Computed values

According to DFT (PBEsol), V4Ni5ZnO16 [C2/m] (remark: doubtful) has a hole eff. mass (directional harmonic avg.) of 1.923 m₀.

According to DFT-LDA, SnZn2S4 [I-4] has a hole eff. mass (directional harmonic avg.) of 0.362 m₀, a Voigt–Reuss–Hill shear modulus of 29.09 GPa, a Young's modulus (Voigt–Reuss–Hill average) of 73.08 GPa, a single-crystal elastic constant C11 of 73.96 GPa and a single-crystal elastic constant C12 of 43.78 GPa.

At the r2SCAN meta-GGA level, CaAg2Te2 [P-3m1] shows a hole eff. mass (directional harmonic avg.) of 0.286 m₀.

According to r2SCAN meta-GGA, KRbSe6At2 [R3] has a hole eff. mass (directional harmonic avg.) of 4.371 m₀.

At the r2SCAN meta-GGA level, BaCa4O5 [C2/m] shows a hole eff. mass (directional harmonic avg.) of 1.071 m₀ and a maximum zone-centre phonon frequency ω_max of the modelled cell of 480.9 cm⁻¹.

According to DFT (PBEsol), TiZnAg2S3Te [Cm] (remark: doubtful: the gap is so narrow that the bands may be inverted) has a hole eff. mass (directional harmonic avg.) of 0.917 m₀.

At the r2SCAN meta-GGA level, ScIn3Te6 [R3] (remark: doubtful: the gap is so narrow that the bands may be inverted) shows a hole eff. mass (directional harmonic avg.) of 0.549 m₀.

At the optB88-vdW level, RbLi5H4At2 [C222] shows a hole eff. mass (directional harmonic avg.) of 1.359 m₀.

According to MS-PBEl, Zn3AsI3 [Pm] has a hole eff. mass (directional harmonic avg.) of 0.324 m₀.

According to r2SCAN meta-GGA, ZnSrBa2S4 [Cmmm] has a hole eff. mass (directional harmonic avg.) of 0.562 m₀.

At the DFT (PBEsol) level, Cd2Pb3S2Se3 [R3m] shows a hole eff. mass (directional harmonic avg.) of 0.424 m₀.

According to PBEsol+D3(BJ), BaLi2Te2 [I4/mmm] has a hole eff. mass (directional harmonic avg.) of 0.429 m₀.

At the MS-B86bl level, ZnMgKBO3Cl2 [R3] shows a hole eff. mass (directional harmonic avg.) of 2.794 m₀ and an enthalpy of mixing ΔH_mix from the R32 end members KZn2BO3Cl2 and KMg2BO3Cl2 of -2.560 meV atom⁻¹.

At the r2SCAN+D4 level, In8NP7 [P-4m2] shows a hole eff. mass (directional harmonic avg.) of 0.118 m₀.

At the DFT (PBEsol) level, InB4PSbAs3 [P1] shows a hole eff. mass (directional harmonic avg.) of 0.242 m₀, a Voigt–Reuss–Hill shear modulus of 84.33 GPa, a Young's modulus (Voigt–Reuss–Hill average) of 201.8 GPa, a maximum zone-centre phonon frequency ω_max of the modelled cell of 661.8 cm⁻¹, an enthalpy of mixing ΔH_mix from the I-4 end members InB4PSb4 and InB4PAs4 of 17.95 meV atom⁻¹ and a Hill-averaged Poisson ratio of 0.196.

According to SG4, Li2AgAuTiS4 [I222] has a hole eff. mass (directional harmonic avg.) of 0.700 m₀.

According to r2SCAN meta-GGA, PbCl2F [I4/mmm] has a hole eff. mass (directional harmonic avg.) of 0.553 m₀.

According to DFT (PBEsol), La2SeS3 [Imm2] has a hole eff. mass (directional harmonic avg.) of 0.644 m₀, a Voigt–Reuss–Hill shear modulus of 19.43 GPa, a Young's modulus (Voigt–Reuss–Hill average) of 51.95 GPa, a maximum zone-centre phonon frequency ω_max of the modelled cell of 385.3 cm⁻¹, an enthalpy of mixing ΔH_mix from the Immm end members LaSe2 and LaS2 of -17.26 meV atom⁻¹ and a Hill-averaged Poisson ratio of 0.337.

According to HSE12s, InRbCs2F4 [P2/m] (remark: doubtful) has a hole eff. mass (directional harmonic avg.) of 1.750 m₀.

According to r2SCAN+D3(BJ), LiBrF2 [P6_3/mmc] has a hole eff. mass (directional harmonic avg.) of 0.937 m₀.

At the DFT (PBEsol) level, Ag2SiSe3 [Cmc2_1] shows a hole eff. mass (directional harmonic avg.) of 0.609 m₀, a Voigt–Reuss–Hill shear modulus of 14.73 GPa, a Young's modulus (Voigt–Reuss–Hill average) of 40.48 GPa, a Hill-averaged Poisson ratio of 0.374 and a polycrystalline P-wave velocity of 3.626 km s⁻¹.

At the r2SCAN+D3(BJ) level, InSbS3 [Pmn2_1] (remark: doubtful) shows a hole eff. mass (directional harmonic avg.) of 1.479 m₀.

According to HSE06 hybrid DFT, Ga2Al2PSb2As [C2] has a hole eff. mass (directional harmonic avg.) of 0.264 m₀ and an enthalpy of mixing ΔH_mix from the Fmm2 end members Ga2Al2PAs3 and Ga2Al2PSb3 of 6.399 meV atom⁻¹.

According to r2SCAN meta-GGA, MgZn2Cd2Te5 [P1] has a hole eff. mass (directional harmonic avg.) of 0.269 m₀, a Voigt–Reuss–Hill shear modulus of 17.47 GPa, a Young's modulus (Voigt–Reuss–Hill average) of 46.17 GPa, a maximum zone-centre phonon frequency ω_max of the modelled cell of 248.3 cm⁻¹, an enthalpy of mixing ΔH_mix from the I-4 end members MgZn4Te5 and MgCd4Te5 of 3.063 meV atom⁻¹ and a Hill-averaged Poisson ratio of 0.321.

According to DFT (PBEsol), PbSnSr4O8 [C2/m] (remark: doubtful) has a hole eff. mass (directional harmonic avg.) of 5.686 m₀.

According to DFT-LDA, NbGaBa2O6 [Fm-3m] (remark: doubtful) has a hole eff. mass (directional harmonic avg.) of 1.246 m₀.

At the DFT-LDA level, YGa4ScN6 [P3m1] shows a hole eff. mass (directional harmonic avg.) of 0.576 m₀.

At the r2SCAN meta-GGA level, AlB2P2Sb [P3m1] shows a hole eff. mass (directional harmonic avg.) of 0.277 m₀.

According to LDA (VWN), PtS2Cl2 [C2/m] (remark: doubtful) has a hole eff. mass (directional harmonic avg.) of 0.481 m₀.

At the DFT-LDA level, RhKSSe [R3m] shows a hole eff. mass (directional harmonic avg.) of 1.291 m₀.

At the BLYP+D3 level, Au2CdZn3AlGaS8 [P1] (remark: doubtful) shows a hole eff. mass (directional harmonic avg.) of 1.237 m₀.

At the r2SCAN meta-GGA level, ZnLi4N2 [R-3m] shows a hole eff. mass (directional harmonic avg.) of 1.218 m₀.